DFT results

MoO2(ads) → MoO(ads) + O(ads) on hexagonal MoSi2(10-11) (Si termination); rev-vdW-DF2 (remark: this method missed its lab check); activation energy (E_a) relative to the adsorbed reactant state: 0.90 eV
the reaction SiCl2I2* → SiClI2* + Cl* on Si-terminated CoSi2(111); RPBE//rev-vdW-DF2 (remark: the reactant is unbound in this method, so this means little); activation energy (E_a) relative to the adsorbed reactant state: 1.22 eV
the reaction HCOOH* → HCO* + OH* on Rh(111) precovered with 6.0 CO per nm², 1.01 nm² cell; r2SCAN+rVV10//rev-vdW-DF2 (remark: the same calculation in rev-vdW-DF2 missed its lab check on clean surfaces' barriers; the barrier may be too high, as the path starts above the reactants' lowest state; the slab's lower magnetic state isn't used); activation energy (E_a) relative to the adsorbed reactant state: 0.71 eV; reverse activation energy relative to the separately adsorbed products: 0.71 eV
Al(N(CH3)2)2Cl* → Al(N(CH3)2)2* + Cl* on the Al-terminated Al3Ta(110) surface; r2SCAN+rVV10//rev-vdW-DF2 (remark: the same calculation in rev-vdW-DF2 missed its lab check; the top lies below the separated reactants or products); activation energy (E_a) relative to the adsorbed reactant state: 0.71 eV; E_TS relative to the gas-phase reactant: -2.61 eV
COOH* → COH* + O* on Mo(110); optB88-vdW//rev-vdW-DF2 (remark: the same calculation in rev-vdW-DF2 missed its lab check); activation energy (E_a) relative to the adsorbed reactant state: 0.29 eV
the reaction SiOC(CF3)(CHC(CF3)(O))* → hfac* + Si* on Ir(211), hfac: hexafluoroacetylacetonate; r2SCAN+rVV10//rev-vdW-DF2 (remark: the same calculation in rev-vdW-DF2 missed its lab check); activation energy (E_a) relative to the adsorbed reactant state: 1.44 eV
the reaction CN* → C* + N* on Si-terminated C54-TiSi2(111); r2SCAN+rVV10//rev-vdW-DF2 (remark: the same calculation in rev-vdW-DF2 missed its lab check; the surface itself rearranges); activation energy (E_a) relative to the adsorbed reactant state: 1.07 eV
the reaction CH3O* → HCHO* + H* on Sc/Si-terminated ScSi(010) (axes c < a < b); rev-vdW-DF2 (remark: this method missed its lab check); activation energy (E_a) relative to the adsorbed reactant state: 1.22 eV
Ru(CH2CHCHCH2)(CO)3* → Ru(CH2CHCHCH)(CO)3* + H* on Ru(0001); RPBE//rev-vdW-DF2; activation energy (E_a) relative to the adsorbed reactant state: 0.33 eV; E_TS relative to the gas-phase reactant: -1.28 eV
reaction CuO(iPr-amd)* → Cu(iPr-amd)* + O* on Cu(111), iPr-amd: N,N'-diisopropylacetamidinate; r2SCAN+rVV10//rev-vdW-DF2 (remark: the same calculation in rev-vdW-DF2 missed its lab check; the saddle has no imaginary mode on a rigid slab); activation energy (E_a) relative to the adsorbed reactant state: 0.79 eV
fragmentation of surface-bound AlH(CH3)2 into AlH(CH3) and CH3 adsorbates on Al-terminated RuAl(100) after preadsorption of 22.3 × 10¹⁴ Ru atoms/cm², 1.07 nm² cell; r2SCAN+rVV10//rev-vdW-DF2 (remark: the same calculation in rev-vdW-DF2 missed its lab check on clean surfaces' barriers; a bond is so stretched that an adsorbate may be little more than its pieces; the program warned about an electronic state; an adsorbed state may be short-lived; it may split as it lands; the barrier may be far too high, as the path may not begin at the reactant's lowest pose; the layer is metastable; further bonds break past the saddle); activation energy (E_a) relative to the adsorbed reactant state: 0.43 eV
CH3Cl* → CH3* + Cl* on W(110); rev-vdW-DF2 (remark: this method missed its lab check; a structure isn't fully relaxed); activation energy (E_a) relative to the adsorbed reactant state: 0.34 eV; E_TS relative to the gas-phase reactant: -0.32 eV
reaction Ni(dmap)2* → Ni(CH3N(CH3)CH2C(CH3)O)(dmap)* + H* on Ni/Si-terminated NiSi(111), dmap: 1-dimethylamino-2-propoxide; rev-vdW-DF2 (remark: this method missed its lab check); activation energy (E_a) relative to the adsorbed reactant state: 0.89 eV; E_TS relative to the gas-phase reactant: -1.67 eV
dissociation of adsorbed Mo(PF3)6 into adsorbed Mo(PF3)5 and PF3 on the Si-terminated Mo3Si(110) surface; optB88-vdW//rev-vdW-DF2 (remark: the same calculation in rev-vdW-DF2 missed its lab check); activation energy (E_a) relative to the adsorbed reactant state: 1.25 eV; E_TS relative to the gas-phase reactant: 0.55 eV
the reaction SiCl2N(C(CH3)(NCH(CH3)2))(CH(CH3)2)* → SiClN(C(CH3)(NCH(CH3)2))(CH(CH3)2)* + Cl* on Si-terminated NiSi2(111); RPBE//rev-vdW-DF2; activation energy (E_a) relative to the adsorbed reactant state: 0.43 eV
ligand detachment step Al(N(CH3)2)2Br(ad) → Al(N(CH3)2)Br(ad) + N(CH3)2(ad) on the Al-terminated gamma-TiAl(110) slab; optB88-vdW//rev-vdW-DF2 (remark: the same calculation in rev-vdW-DF2 missed its lab check); activation energy (E_a) relative to the adsorbed reactant state: 0.81 eV; E_TS relative to the gas-phase reactant: -2.09 eV